DFT results

Formula	Space group	Case	experiment	Theory	Remark	Result
brookite TiO2	Pbca	-	formation enthalpy = -941.8 kJ/mol (brookite, 298 K)	DFT (LDA)	-	formation energy per atom -3.4 eV/atom
K2AgFeF6 (potassium silver iron fluoride)	#225	-	-	DFT-PBEsol	-	calculated Eg 0.3 eV
WMo3Te8 (tungsten molybdenum telluride)	#25	+2% [001] uniaxial strain, lateral dimensions fixed	-	rev-vdW-DF2	-	uniaxial tensile stress (negative in compression) 2.385 GPa
Mg2Cr3AlO8 (magnesium chromium aluminum oxide)	#12	-	-	DFT-r2SCAN	-	maximum local spin moment 2.880 μB
intermetallic Ru5Pt3	#187	-	-	DFT-PBEsol	-	electronic DOS in a window of about ±0.2 eV centered on the Fermi energy 1.093 states/eV per atom
GaTe (gallium telluride)	-	two-dimensional crystal, ε_biax = +0.8% in plane	-	PET-OMat-S+D3(BJ) (machine-learned potential)	without LO-TO splitting	top zone-centre optical mode 277 cm-1
HfVSe4 (hafnium vanadium selenide)	#10	-	-	PBE+D3(BJ)	-	average nearest-neighbor distance at the 6-coordinate V site 2.531 Å
HgAl2Te4	I-4	-	-	DFT (LDA)	-	formation energy per atom -0.4 eV/atom
CuAu-I ordered As2GaIn	-	-	-	DFT-PBE	doubtful	VRH shear modulus G 28.91 GPa; VRH Young's modulus 73.53 GPa; elastic modulus C11 93.58 GPa; elastic modulus C12 27.03 GPa; elastic modulus C13 39.53 GPa; elastic modulus C33 83.57 GPa
Ge2SbScTe5	#156	under uniaxial strain of +1% in the [1-100] direction	-	rev-vdW-DF2	-	direction-averaged hole mass mh (harmonic mean) 0.130 mₑ; strain energy Es 0.527 meV atom⁻¹; uniaxial tensile stress (negative in compression) 0.597 GPa
intermetallic IrCo2Ni	#166	-	-	r2SCAN+rVV10	not the ground state	calculated Eg 0.0 eV
SSeSn2	-	two-dimensional crystal	-	RPBE	doubtful	electron affinity 3.0 eV
AsCa4NbS8	#12	-	-	DFT-HSE06	doubtful: so small a gap may close between the k-points	calculated Eg 0.1 eV
Al5AsGaPSb4	#6	+1.5% (100) biaxial strain	-	DFT-PBE	-	conduction-band effective mass 0.09 mₑ
Co4HfZrSi4	C2/m	+2% biaxial strain in the (100) plane	-	DFT-PBE	-	V/N 14 Å³ per atom
GeSi4	#160	strained +1.12% in shear between [11-20] and [1-100]	Si0.8Ge0.2 (alloy, amorphous): optical gap = 1.62 eV (film, hydrogenated (a-Si1-xGex:H), glow discharge)	GFN1-xTB (tight binding)	-	calculated Eg 0.2 eV